DFT results

| Crystal | Case | Theory | Remark | Result |
|---|---|---|---|---|
| gas-phase reaction Al(C2H5)F2 → AlF2 + C2H5 | - | CCSD(T)//PBE0-D3(BJ) | not checked against measurements | reaction enthalpy at 298 K 330.1 kJ mol⁻¹ |
| gas-phase reaction Al(acac)I2 → Al(CH3C(O)CHC(CH2)O)I + HI | acac: acetylacetonate | rev-vdW-DF2//PBE0-D3(BJ) | not checked against measurements | reaction enthalpy at 298 K 260.8 kJ mol⁻¹ |
| gas-phase reaction SnH3(vinyl) → SnH4 + C2H2 | - | PBE0-D3(BJ) | not checked against measurements | reaction enthalpy at 298 K 171.5 kJ mol⁻¹; reaction entropy at a temperature of 298 K and a pressure of 1 bar 115 J/(mol K) |
| gas-phase reaction TiCp(OMe)3 + HF → TiCpF(OMe)2 + MeOH | - | ωB97M-V//PBE0-D3(BJ) | not checked against measurements | reaction enthalpy at 298 K -49.0 kJ mol⁻¹; reaction Gibbs free energy at 298 K and 1 bar -53 kJ mol⁻¹; reaction Gibbs free energy at 500 K and 1 bar -57 kJ mol⁻¹; reaction Gibbs free energy at 700 K and 1 bar -61 kJ mol⁻¹ |